DFT results

Formula	Symmetry	Case	Functional	Remark	Result
L12 Pt3Fe	Pm-3m	neutral Pt vacancy, 32-atom cell	BLYP	-	density of states within about 0.4 eV of the Fermi level 1.045 states/eV per atom; spin polarisation near the Fermi level -34.41 %; net spin moment of the cell 32.06 μB; largest spin moment on one atom 3.120 μB
trigonal ZrSnTe4	P-3m1, trigonal	-	r2SCAN+rVV10	-	density of states within about 0.4 eV of the Fermi level 0.335 states/eV per atom
monoclinic Ti2IrPdSi4	Pm, monoclinic	-	r2SCAN	-	density of states within about 0.4 eV of the Fermi level 0.414 states/eV per atom
orthorhombic CoNi3Si8	Pmmm, orthorhombic	Fe_Ni (site 2 of 2), sublattice concentration 1/6	LDA	doubtful	density of states within about 0.4 eV of the Fermi level 0.198 states/eV per atom
monoclinic Hf2CN	Pm, monoclinic	-	r2SCAN	-	density of states within about 0.4 eV of the Fermi level 0.208 states/eV per atom
tetragonal SrN2	I4/mmm, tetragonal	neutral V_Sr, supercell size: 24 atoms	PBEsol	-	density of states within about 0.4 eV of the Fermi level 0.510 states/eV per atom
cubic ordered Cs0.5K0.5	Pm-3m, cubic	-	r2SCAN	-	density of states within about 0.4 eV of the Fermi level 0.907 states/eV per atom; energy of mixing from Cs and K in the Im-3m structure 7.793 meV/atom
hexagonal Ca2Y2CAs2	P-6m2, hexagonal	-	AM05	doubtful: the average over energy may be far from the value at the Fermi level itself, and can even change the other way	density of states within about 0.4 eV of the Fermi level 0.173 states/eV per atom
CaScPt4	F-43m	-	SCAN	-	density of states within about 0.4 eV of the Fermi level 0.648 states/eV per atom
hexagonal ZrVS4	P-6m2, hexagonal	at a (0001) biaxial strain of +1%	optB86b-vdW	-	density of states within about 0.4 eV of the Fermi level 0.436 states/eV per atom; spin polarisation near the Fermi level -14.25 %; largest spin moment on one atom 0.763 μB
monoclinic Mo2RuN3	Cc, monoclinic	neutral V_Mo (site 2 of 2), supercell size: 36 atoms	LDA	-	density of states within about 0.4 eV of the Fermi level 0.520 states/eV per atom
hexagonal TiNbInC	P-6m2, hexagonal	-	PBEsol	-	density of states within about 0.4 eV of the Fermi level 0.372 states/eV per atom
monoclinic ordered PtS0.5SeTe0.5	Pm, monoclinic	-	rev-vdW-DF2	-	density of states within about 0.4 eV of the Fermi level 0.286 states/eV per atom
monoclinic PtPdGeSi	P21/m, monoclinic	-	r2SCAN+D3(BJ)-ATM	-	density of states within about 0.4 eV of the Fermi level 0.262 states/eV per atom
YTh3	Pm-3m	Sr substituting for Th, 1 in 24	r2SCAN	-	density of states within about 0.4 eV of the Fermi level 1.481 states/eV per atom
monoclinic ordered Ta0.5Nb0.5Al3	C2/m, monoclinic	Zn_Al (next to 8 Al, 2 Nb and 2 Ta), sublattice concentration 1/18	SCAN	-	density of states within about 0.4 eV of the Fermi level 0.191 states/eV per atom